pair of neutral Ge and Sb atoms in vacuum, lowest state found, E(AB) − E(A) − E(B) | scalar-relativistic PBE0 (remark: not checked against measurements) | E$_{int}$ at R = 0.7 Å 784.7 eV | E$_{int}$ at R = 0.8 Å 479.6 eV | E$_{int}$ at R = 0.9 Å 292.1 eV | E$_{int}$ at R = 1 Å 179.5 eV | E$_{int}$ at R = 1.1 Å 112.5 eV | E$_{int}$ at R = 1.2 Å 71.85 eV
amorphous In-Ga-Zn oxide (In:Ga:Zn = 2:2:1), O atom (bonded to 2 In and 1 Zn; 2.97 Å from the defect) at interstitial H (charge -1; as H on metal; nearest metals In at 1.9 Å, In at 2.0 Å, Zn at 2.5 Å, Ga at 2.7 Å and Zn at 3.1 Å) | r2SCAN (remark: not checked against measurements; a learned potential made the glass; usually not the lowest form at this charge; includes a lasting rearrangement of the glass; without the cell's charged background, about 0.2 eV higher per unit of positive charge; with the core hole its sign may differ) | ΔE$_B$(O 1s, initial state) with respect to the pristine-film O average -0.44 eV | initial-state O 1s core-level binding energy shift relative to the same atom in the defect-free structure -0.19 eV
CaF$_2$ (space group Fm$\bar{3}$m, cubic), cubic fluorite, shear plane (111), shear direction [11$\bar{2}$], all other σ$_{ij}$ = 0 | r2SCAN | interatomic distance of the most elongated Ca-F neighbor pair at 0% applied shear strain 2.353 angstrom | interatomic distance of the most elongated Ca-F neighbor pair at 1.4% applied shear strain 2.364 angstrom | interatomic distance of the most elongated Ca-F neighbor pair at 3.5% applied shear strain 2.381 angstrom | interatomic distance of the most elongated Ca-F neighbor pair at 7% applied shear strain 2.411 angstrom | interatomic distance of the most elongated Ca-F neighbor pair at 10.5% applied shear strain 2.445 angstrom | interatomic distance of the most elongated Ca-F neighbor pair at 14% applied shear strain 2.484 angstrom
gas-phase dissociative ionization e⁻ + Hf(OMe)2 → Hf(OMe) + OCH3⁺ (rearranged) + 2 e⁻ | B2GP-PLYP-D3(BJ)//ωB97X-D3(BJ) (remark: not checked against measurements) | thermodynamic energy threshold E$_{thr}$ at 0 K 12.48 eV
aqueous [Ru(S2O3)(H2O)5]⁺, octahedral, doublet, ligand bound by 1 S; ligand, in any protonation state: thiosulfate | B3LYP-D4/C-PCM with no outer waters | Ru–S(ligand) bond length 2.252 angstrom | minimum Ru–O(H2O) bond distance 2.075 angstrom | longest Ru–water bond distance 2.149 angstrom
HfCp2Me2 adsorbed on Mo(110), with half a layer of O in threefold hollows (2×1), coverage 0.89 × 10¹⁴ cm⁻², molecular state | r²SCAN+rVV10 (remark: at best metastable, as a reacted form is lower in r2SCAN+rVV10) | adsorbate net charge from Bader analysis 0.25 e | Δφ upon adsorption -1.95 eV
one H atom captured in an O vacancy in a-InGaZnO_x (In:Ga:Zn = 5:1:6), mean value over the sites | HSE06 + transition-state theory with r²SCAN prefactors (remark: a learned potential made the glass; not checked against measurements; in r2SCAN it would probably ionise first at some sites) | lg(k/s⁻¹) for the lowest-barrier H jump from metal to metal at 100 °C in charge state +1 -5.6 | lg(k/s⁻¹) for the lowest-barrier H jump from metal to metal at 250 °C in charge state +1 -0.3 | lg(k/s⁻¹) for the lowest-barrier H jump from metal to metal at 400 °C in charge state +1 2.7
Si, Te-vacancy pair (TeSi–VSi), spin magnetic moments of 1 and 0 μB in charge states -1 and -2, respectively | DD-r²SCAN + one-dimensional multiphonon theory with HSE06 coupling (remark: it has rearranged away from the named sites; one vibration describes it poorly; depends on where the coupling is taken; such values missed their lab check badly, and real capture can be far faster) | σ$_n$ (direct multiphonon, 300 K, q = -1) 2.1e-19 cm²
a free-standing (011) film of 8 cation layers cut from polar orthorhombic (Pca21) Hf0.5Zr0.5O2, polar axis c, Hf and Zr in alternate planes, with 2 × (O replaced by 2 F) on each face per 37 Å² cell | LDA on r²SCAN+rVV10 geometries (remark: not checked against measurements; includes the effect of the field from its faces' net charge; rough, as the bare film leaves this phase) | ΔE$_{rxn}$ per O exchanged for 2 F (clean-slab reference, HF consumed, H$_2$O formed, negative if favored) -2.035 eV
monoclinic Ga$_2$O$_3$, N-Ga pair (N$_{\mathrm{O}}$–Ga$_{\mathrm{i}}$), charge +2, on the Ga site with 4 O at 1.84 to 1.87 Å and the O site with 3 Ga at 1.84 to 1.94 Å, atom: N with 4 Ga at 1.81 to 1.98 Å, part of the defect | r²SCAN ΔSCF (remark: such values missed their lab check) | N 1s BE shift referenced to the nitrogen-on-oxygen defect with charge -1 2.08 eV | initial-state term of ΔE$_B$(N 1s) (reference: N on the O site, defect charge -1) 2.03 eV | final-state relaxation contribution to the N 1s BE shift (reference: N on the O sublattice at charge -1) 0.05 eV
Ru (0001), bare, reaction HfCp(NMe2)3 → C11H22HfN3* + H* (by C-H scission; HfCp(NMe2)3 = (cyclopentadienyl)tris(dimethylamido)hafnium) at a full inhibitor layer of acetic acid (bound by AcOH → C2H3O2* + ½ H2; 7.6 per nm²), less one molecule per cell,, 1.57 nm² surface unit cell, gas-phase pressure of 10 Pa | transition-state theory on optB88-vdW//r²SCAN+rVV10 (remark: not checked against measurements; with estimated vibrations) | Arrhenius activation energy for reaction from the adsorbed state (250 °C) 1.26 eV | common logarithm of the forward reaction rate coefficient (per second, from the adsorbed state) at 250 °C -3.7 | log10 of the reactive sticking probability at 250 °C -16.1
amorphous Ga-Zn oxide (Ga:Zn = 2:1), Ga atom (with a share of the trapped electrons; neighbours O at 1.91, 1.92 and 1.94 Å; nearest metal Ga at 2.40 Å; 2.02 Å from the defect) at an O vacancy holding one H (charge -1; as H on metal; the missing O was bonded to 2 Ga and 1 Zn; nearest metals Ga at 1.3 Å, Ga at 2.0 Å, Zn at 2.1 Å, Ga at 3.1 Å and Ga at 3.3 Å) | HSE06 ΔSCF on r²SCAN geometries (remark: not checked against measurements; a learned potential made the glass; metals trap two of the electrons, and in HSE06 such forms are almost never as stable as charge +1; without the cell's charged background, about 0.2 eV higher per unit of positive charge) | ΔE$_B$(Ga 2p) with respect to the pristine-film Ga average -0.20 eV